## Ag₂ZnGeS₂Se₂ (Fmm2)
PBEsol results
remark: without LO-TO splitting
maximum zone-center phonon frequency (no LO-TO splitting): 338 cm^-1

## SrScIn (P4/nmm)
vdW-DF-cx results
remark: doubtful: it includes the strain energy of another functional's geometry
formation energy per atom: -0.34 eV/atom